DFT results

Calculations on 193Ir Mössbauer spectroscopy of Rh-Ir-Pd compound Rh₆IrPd (P4/mmm, #123) with r²SCAN yield a quadrupole splitting (Ir) of -0.35 mm/s, a field gradient Vzz (Ir) of -2.28 ×10²¹ V/m² and a field gradient's asymmetry (Ir) of 0.00.